DFT results

Formula  Space group  Case  Functional  Result
ZrGeO4  Cmmm  at 3 GPa  GLLB-SC  theoretical band-gap energy 3.75 eV
HfSnTi₂O₈  P2  -  GGA-PBE  formation energy -2.74 eV/atom
Ru₄NiSi₁₀  I4/m  -  GGA-PBEsol  formation energy -0.47 eV/atom
CoNi₃Si₈  C2/m  +1% strain applied along the [010] axis  GGA-PBEsol  longest Si bond length in the first coordination shell 2.682 Å; mean transverse strain ε_trans -0.262 %